{"formula": "O3 adsorbed on PF3-precovered Ir(111) with 2.9 PF3 per nm²", "case": "periodic surface cell of 1.03 square nanometres", "xc": "rev-vdW-DF2", "remark": "a stray imaginary mode, so a lower structure may lie near; an adsorbed state may be short-lived; it may split as it lands", "sum of net atomic Bader charges over the adsorbate [e]": -0.87, "adsorption-induced work function shift Δφ [eV]": 0.16, "highest harmonic vibrational frequency of the adsorbate [1/cm]": 685}
{"formula": "interstitial O near the interface of SiO2 on Si(001) (model 3)", "case": "0.1 Å into the Si from interface 1, bonded to 2 Si at charge 0, bonded to 2 Si at charge -2", "xc": "HSE", "remark": "one site in one model; its rebonding leaves an atom further out short of a bond", "net magnetic moment (spin only) in charge state -1 [μB]": 1, "shortest bond distance from the O atom, to a neighbouring Si, charge state -1 [Å]": 1.611, "IAO-based partial atomic charge on O at total charge -1 [e]": -0.92, "largest local magnetic moment by Hirshfeld analysis, on Si, charge state -1 [μB]": 0.52}
{"formula": "bare 4H-polytype SiC(11-20)", "case": "surface Si atom (bonded to 3 C, and to N of the adsorbate; level with the adsorbate-free surface's top heavy atom) beside intact adsorbed SiMe3(NMe2), surface coverage 0.93 nm⁻²", "xc": "PBEsol ΔSCF on r²SCAN+rVV10 geometries", "remark": "its lab check passed, but had no case like this; at best metastable, as a reacted form is lower", "Si 2p3/2 core-level binding energy (CLBE, from the surface's pre-adsorption vacuum level, aligned to one measured peak) [eV]": 105.77, "Si 2p3/2 core-level shift with respect to the substrate line [eV]": 0.20}
{"formula": "ferroelectric orthorhombic (Pca2_1) Hf0.5Zr0.5O2(111) sandwiched between short-circuited Ir(111) electrodes", "case": "6 cation planes thick, ordered alloy, fcc Ir strained to fit the film, abrupt single-domain model, polarization counted from cubic fluorite, polarized from bottom to top, with one O vacancy just above cation plane 1 from the bottom (by its place in the cubic fluorite), on a site that is fourfold in the bulk, one per 45 Å², neutral cell", "xc": "r²SCAN+rVV10", "remark": "not checked against measurements", "defect-induced Bader electron gain of the bottom electrode's own atoms": 0.81, "defect-induced change in total Bader electron population of the top electrode's host atoms": 0.03}
{"formula": "sinoite (disilicon dinitride oxide)", "case": "B-on-Si substitution neighboring a C-on-N substitution, defect charge -1, electron spin 1/2, point symmetry ~C1", "xc": "r²SCAN on HSE06 geometries", "total boron spin population [electrons]": -0.01, "total carbon spin population [electrons]": 0.79, "total nitrogen spin population [electrons]": 0.09, "total oxygen spin population [electrons]": 0.07, "total silicon spin population [electrons]": 0.06}
{"formula": "NF3 adsorbed on Si(111)-(1×1)-Cl with monolayer Cl termination of the top Si atoms", "case": "molecularly adsorbed at 0.87 per nm²", "xc": "r²SCAN+rVV10", "adsorbate charge state from Bader charge analysis (net charge, electron gain negative) [e]": -0.01, "VL shift upon adsorption [eV]": -0.08}
{"formula": "AlSb (F-43m) with C replacing 1.56% of the Al atoms (2.7×10²⁰ cm⁻³)", "case": "non-SOC calculation, ordered array of charge-neutral dopants, undoped r2SCAN+rVV10 cell parameters", "xc": "LAK on r²SCAN geometries", "remark": "not checked against measurements", "conduction electron group velocity as a fraction of the undoped band's at the filling level for one electron per dopant atom, corrected for folding by the dopant superlattice": 0.87, "spectral weight of the unfolded conduction band at the hypothetical EF for n = N_dopant [%]": 69, "carbon admixture in the conduction band at the level reached if each dopant gave one electron [%]": 6.5, "pre-doping CB weight on the replaced atom at EF for 1 e⁻ per dopant [%]": 0.7}
{"formula": "H abstraction from CH3OH* forming CH2OH* and H* on Mo(321) functionalized with 1.8 acac per nm²", "case": "1.67 nm² cell, acac: acetylacetonate", "xc": "harmonic transition-state theory on optB88-vdW//rev-vdW-DF2", "remark": "the same calculation in rev-vdW-DF2 missed its lab check on clean surfaces' barriers; the layer has a lower arrangement that the search missed", "log10 kf(200 °C) in s⁻¹": 5.4, "log10 kf(300 °C) in s⁻¹": 6.6, "log10 kf(400 °C) in s⁻¹": 7.5, "log₁₀(k_−1/s⁻¹), reverse step, per site with θ = 1 for each reacting adsorbate, T = 300 °C": 2.3}
{"formula": "non-crystalline In-Zn oxide of metal composition In:Zn = 2:1", "case": "O atom (bonded to 3 In and 1 Zn at 2.05 to 2.27 Å), sample 4, generated by quenching, no defect introduced", "xc": "r²SCAN with semicore states", "remark": "such values missed their lab check; a learned potential made the glass", "C_Q (e²qQ/h) of ¹⁷O [MHz]": 3.64}
{"formula": "reaction Ru(CH3)Cp(CO)2* → Ru(CH2)Cp(CO)2* + H* on Ru(0001) precovered with 10.1 O per nm²", "case": "periodic surface cell of 1.59 square nanometres", "xc": "optB88-vdW//rev-vdW-DF2", "remark": "the same calculation in rev-vdW-DF2 missed its lab check on clean surfaces' barriers; the clean surface was searched harder than the layer; it binds differently on the clean surface", "transition-state energy relative to that on the clean surface, both referenced to the gas phase [eV]": 2.41}
{"formula": "non-crystalline In-Zn oxide of metal composition In:Zn = 1:1", "case": "Zn atom (neighbours O at 1.94, 2.03 and 2.03 Å; H at 1.68 Å; nearest metal In at 2.94 Å; 1.68 Å from the defect) at an O vacancy holding one H (charge 0; as H on metal; the missing O was bonded to 2 In and 1 Zn; nearest metals Zn at 1.9 Å, In at 2.1 Å, In at 2.9 Å, In at 3.2 Å and In at 3.4 Å)", "xc": "r²SCAN", "remark": "not checked against measurements; a learned potential made the glass; it may ionize in a larger cell; the isotropic part lacks core polarization; this form is never the stable one in HSE06", "⁶⁷Zn isotropic hf coupling [MHz]": 17.7, "smallest-magnitude principal component of the zinc-67 hyperfine interaction [MHz]": 16.2, "intermediate-magnitude principal component of the zinc-67 hyperfine interaction [MHz]": 16.6, "principal value of A(⁶⁷Zn) with the largest magnitude [MHz]": 20.4}
{"formula": "N on Si's site near the interface of Si3N4 on Si(001)", "case": "2.1 Å into the Si from interface 1", "xc": "TASK", "remark": "one site in one model; shallow levels aren't counted; includes a wider rearrangement of the stack", "stable charge state q for EF = EV (Si) [e]": 1, "charge state of lowest formation energy at the Si conduction band minimum [e]": -1}
{"formula": "AlN (000-1) surface, H-covered", "case": "reaction NH2(g) + H* → NH3(g) (abstraction by a radical) at a surface N atom, 3/4 of top-layer atoms capped by H, 1.00 nm² supercell", "xc": "transition-state theory on r²SCAN+rVV10", "remark": "this method missed its lab check on barriers; the barrier may be largely the molecule's release from another site", "lg(r/s⁻¹) per vacant site for reaction from the gas phase at 1100 °C and 1 Torr": 3.9, "lg(r/s⁻¹) per vacant site for reaction from the gas phase at 1350 °C and 1 Torr": 4.0, "lg(r/s⁻¹) per vacant site for reaction from the gas phase at 1600 °C and 1 Torr": 4.1, "decadic logarithm of the unimolecular rate constant (s⁻¹) for reaction of the adsorbed complex at 1100 °C": 12.4}
{"formula": "the reaction Mo(NH3)P(PF3)4* → Mo(NH3)(PF3)4* + P* on Mo/N-terminated β-Mo2N(001)", "xc": "r²SCAN+rVV10//rev-vdW-DF2", "remark": "the same calculation in rev-vdW-DF2 missed its lab check", "barrier height from the adsorbed reactant to the transition state [eV]": 0.86}
{"formula": "zinc-blende ZnS", "sg": "F-43m, #216", "case": "Bi-on-Zn substitution", "xc": "r²SCAN", "nearest-neighbour distance dNN of Bi (neighbour: S), charge 0 [Å]": 2.62, "off-center distance of the Bi dopant, charge state 0 [Å]": 0.72, "nearest-neighbour distance dNN of Bi (neighbour: S), charge -1 [Å]": 2.66, "off-center distance of the Bi dopant, charge state -1 [Å]": 0.92}
{"formula": "Pt monomer at a close-packed step on V(110)", "xc": "transition-state theory on r²SCAN+rVV10 with PBEsol's prefactor", "remark": "this method missed its lab check on barriers", "hopping rate per path for step descent at 25 °C [s⁻¹]": 2.2e-13, "hopping rate per path for step descent at 100 °C [s⁻¹]": 2.2e-08, "hopping rate per path for step descent at 250 °C [s⁻¹]": 0.010, "hopping rate per path for step descent at 400 °C [s⁻¹]": 15}
{"formula": "non-crystalline In-Ga oxide of metal composition In:Ga = 1:2", "case": "Ga atom (bonded to 4 O; 3.09 Å from the defect) at an O vacancy holding one H (charge -1; as H on metal; the missing O was bonded to 3 Ga; nearest metals Ga at 1.9 Å, Ga at 2.1 Å, Ga at 2.4 Å, Ga at 2.7 Å and Ga at 3.4 Å)", "xc": "r²SCAN", "remark": "not checked against measurements; a learned potential made the glass; it may ionize in a larger cell; metals trap two of the electrons, and in HSE06 such forms are almost never as stable as charge +1; without the cell's charged background, about 0.2 eV higher per unit of positive charge; with the core hole its sign may differ", "Ga 1s binding energy shift without final-state effects, relative to the Ga average in the defect-free film [eV]": 0.22, "defect-induced initial-state shift in the Ga 1s binding energy of the same atom [eV]": 0.13}
{"formula": "InGaZnO4 (R3m) with W on 6.25% of the Ga sites (7.7×10²⁰ cm⁻³)", "case": "crystal with Ga and Zn in separate layers, periodic array of neutral dopants, at the undoped r2SCAN lattice, site symmetry 3m, no spin-orbit coupling", "xc": "TASK on r²SCAN geometries", "remark": "the same calculation in HSE06 missed its lab check; another form is close in energy, and other methods may prefer it", "Burstein–Moss shift of the undoped host at the same electron concentration in the rigid-band approximation [eV]": 0.922, "m*_opt (undoped host, rigid bands, same electron concentration) [mₑ]": 0.402, "ħω_p (unscreened, undoped host in the RBA, equal electron density) [eV]": 1.62}
{"formula": "bare GaAs(110)", "case": "etch step *GaF + HF(g) → *GaF-F + H (on 1 As) (HF splitting its H-F bond; once the site has reacted with 1 HF), 1.35 nm² cell", "xc": "HSE06-D3(BJ)//r²SCAN+rVV10", "remark": "not checked against measurements; other bonds change too; the product isn't quite the equation's", "E(product) − E(separated reactants) [eV]": -0.54}
{"formula": "amorphous InGaZnO4 with 6.9 OH per nm²", "case": "band of the C-C stretch of CH3 bonded to C (mixed with the rock of CH3 bonded to C; the higher in wavenumber of 2 such; one mode per cell) at the reacting site before the step O-AlMe(OiPr)* + H2O → O-Al(OH)(OiPr)* + CH4 (earlier: AlMe2(OiPr) monomer binds at O-H and loses Me as CH4), 1.2 nm² cell", "xc": "rev-vdW-DF2", "remark": "one small patch, and a learned potential made the glass", "d_avg of the bonds involved in the stretching mode [Å]": 1.521}
{"formula": "bixbyite In2O3", "sg": "Ia-3", "case": "Cr on In's site, charge +2, spin 1/2, on the In site with 6 O at a mean 2.19 Å, about C2 symmetry, nucleus: Cr with 6 O at 1.73 to 2.24 Å, part of the defect and with the most spin", "xc": "r²SCAN on HSE06 geometries", "remark": "not checked against measurements", "⁵³Cr quadrupole coupling constant [MHz]": -10.3}
{"formula": "bond scission in adsorbed SiCl2N(CH3)2 yielding SiClN(CH3)2* + Cl* on the Ni/Si termination of NiSi(010) (Miller indices for b < a < c)", "xc": "rev-vdW-DF2", "remark": "the barrier may be too low, as DFT didn't follow the whole path", "Si–Cl distance in the transition state, breaking bond [Å]": 2.60, "rigid-slab imaginary frequency at the first-order saddle point, given as a positive number [1/cm]": 12, "net adsorbate charge at the transition state from Bader analysis [e]": -0.67, "zero-point energy correction to the forward activation energy [eV]": -0.02}
{"formula": "P in place of Si at the Pnma NiSi(010)–2L graphene coincidence interface", "case": "area per solute 1.13 nm², commensurate at 4:21 surface cells, twist angle of 12.6°, in-plane strains of 2.4% and 1% in the graphene", "xc": "rev-vdW-DF2", "remark": "the same calculation in r2SCAN missed its lab check; an idealized interface, with no sites tried inside the graphene", "Rice-Wang change in work of separation per solute atom, solute on the NiSi fracture surface (negative if embrittling) [eV]": 0.01}
{"formula": "cubic magnesium monoxide", "sg": "Fm-3m, #225", "case": "Ga-on-Mg substitution neighboring a missing Mg atom, charge +2, spin 3/2, about C2v symmetry, nucleus: O with 6 Mg at 2.07 to 2.16 Å, 2.93 Å from the atom with the most spin, mean of 4 alike", "xc": "HSE", "principal component of A(¹⁷O) with the smallest absolute value [MHz]": 1.11, "principal component of A(¹⁷O) with the second-largest magnitude [MHz]": 1.11, "principal component of A(¹⁷O) with the largest absolute value [MHz]": -4.70, "core-polarization contribution to the ¹⁷O isotropic hyperfine coupling constant [MHz]": 1.56}
{"formula": "Co(CH2CHCH2)(CO)3(ads) → Co(CH2CHCH)(CO)3(ads) + H(ads) on Si-terminated CoSi2(111), N(CH3)2-precovered at 2.7 nm⁻²", "case": "periodic surface cell of 1.49 square nanometres", "xc": "r²SCAN+rVV10//rev-vdW-DF2", "remark": "the same calculation in rev-vdW-DF2 missed its lab check on clean surfaces' barriers; it binds differently on the clean surface", "transition-state energy relative to that on the clean surface, both referenced to the gas phase [eV]": 0.35}
{"formula": "amorphous phase of In-Ga-Zn-O with 2:1:2 cation stoichiometry", "case": "O atom (bonded to 2 Ga and 1 Zn; 2.36 Å from the defect) at an O vacancy (charge +2; the missing O was bonded to 2 In and 1 Ga; nearest metals Ga at 2.0 Å, In at 2.4 Å, In at 2.4 Å, Zn at 3.1 Å and Ga at 3.3 Å)", "xc": "r²SCAN", "remark": "such values missed their lab check; a learned potential made the glass", "C_Q (e²qQ/h) of ¹⁷O [MHz]": 5.18, "quadrupole asymmetry parameter η": 0.84}
{"formula": "the aqueous equilibrium [Ge(OH)6]²⁻ + C6H6O3 ⇌ [Ge(C6H5O3)(OH)5]²⁻ + H2O", "case": "ligand, in any protonation state: maltolate", "xc": "PBE0-D3(BJ)/SMD//B3LYP-D4 with 12 explicit outer waters", "remark": "not checked against measurements, and ωB97M-V/SMD's mean absolute error on binding constants is 2.5 log units", "log_10 K (25 °C)": 3.8}
{"formula": "non-crystalline In-Zn oxide of metal composition In:Zn = 5:1", "case": "In atom (with a share of the trapped electrons; neighbours O at 2.14, 2.22, 2.27, 2.30 and 2.43 Å; nearest metal Zn at 2.68 Å; 1.85 Å from the defect) at an O vacancy (charge 0; the missing O was bonded to 1 In and 2 Zn; nearest metals Zn at 1.6 Å, Zn at 1.6 Å, In at 1.8 Å, In at 3.1 Å and In at 3.6 Å)", "xc": "LAK on r²SCAN geometries", "remark": "such values missed their lab check, which had only other elements; a learned potential made the glass", "¹¹⁵In NQCC (C_Q) [MHz]": -263, "quadrupole asymmetry parameter η": 0.23}
{"formula": "β-Si3N4 (0001) with surface densities of 6.0 nm⁻² for NH2 and 6.0 nm⁻² for NH", "case": "C atom (in a molecule with no bond to the surface; bonded to 3 H and N; one of 6 alike) of intact adsorbed ZrCp(NMe2)3, surface coverage 0.67 nm⁻²", "xc": "r²SCAN ΔSCF on r²SCAN+rVV10 geometries", "remark": "not checked against measurements", "ΔBE(C 1s) relative to C bound to 3 H and N in CpZr(NMe2)3 vapor [eV]": -1.01, "initial-state part of the C 1s shift (relative to C bonded to 3 H and N in gaseous ZrCp(NMe2)3) [eV]": -0.05, "ΔBE_fs of C 1s referenced to C bonded to 3 H and N in gaseous ZrCp(NMe2)3 [eV]": -0.96}
{"formula": "amorphous In-Ga-Zn oxide (In:Ga:Zn = 2:2:1)", "case": "Zn atom (neighbours O at 1.85, 1.93, 2.03 and 2.15 Å; nearest metal Ga at 2.71 Å; 2.89 Å from the defect) at interstitial H (charge +1; as a hydroxyl; nearest metals In at 2.7 Å, Zn at 2.9 Å, In at 3.0 Å, Zn at 3.0 Å and In at 3.0 Å)", "xc": "r²SCAN", "remark": "such values missed their lab check; a learned potential made the glass; includes a lasting rearrangement of the glass", "⁶⁷Zn C_Q [MHz]": -33.2, "quadrupole asymmetry parameter η": 0.58}
{"formula": "non-crystalline GeSe2", "case": "one Cl2 molecule, at rest in the lowest-energy site of one cell, centered 3.25 Å from the nearest atom of the pristine glass, shortest contact Cl–Se 2.69 Å", "xc": "r²SCAN+rVV10", "remark": "a learned potential made the glass; for the intact gas, which may also react with the glass; the gas is partly an ion, which semilocal DFT favours", "q_Bader(molecule) [e]": -0.34, "guest molecule bond length [Å]": 2.159, "greatest distance moved by any atom of the glass [Å]": 0.40, "strain energy of the glass network [eV]": 0.12}
{"formula": "orthorhombic hafnium dioxide", "sg": "Pca21, #29", "case": "La-on-Hf substitution neighboring a Zr-on-Hf substitution, charge 0, spin 1/2, about C1 symmetry, nucleus: O with 1 O at 2.08 Å and 4 Hf at 2.19 to 2.32 Å, 2.08 Å from the atom with the most spin", "xc": "r²SCAN on HSE06 geometries", "remark": "a lower, rearranged state exists; the electron may be partly the host's own; in a test radical the isotropic part was over 25% off the all-electron value", "¹⁷O isotropic hyperfine coupling constant [MHz]": -83.9, "electron–nuclear dipolar coupling constant T for ¹⁷O (A∥ = A_iso + 2T) [MHz]": -61.4}